Computed values

Formula & Symmetry & Method & C$_{13}$ [GPa] & C$_{33}$ [GPa] & C$_{44}$ [GPa] & Isotropically averaged Drude plasma energy [eV] & ħω_p,ab [eV] & ω$_{p}$ ∥ c [eV] \\
\hline
tetragonal TiTaCN & P4/mmm & GGA-PBEsol & 132.3 & 715.7 & 172.2 & 7.604 & 7.652 & 7.505 \\